Ca5Se4Te (I4/m) by PBEsol -> isotropically averaged refractive index n(λ → ∞) 2.464, double refraction (ne − no) -0.001
RbSnAlF6 (P1) by r2SCAN -> isotropically averaged refractive index n(λ → ∞) 1.540
Cs2RbWO3F3 (R3) by r2SCAN -> isotropically averaged refractive index n(λ → ∞) 1.602, double refraction (ne − no) -0.055
NaGeP (R3m) by PBEsol -> isotropically averaged refractive index n(λ → ∞) 3.258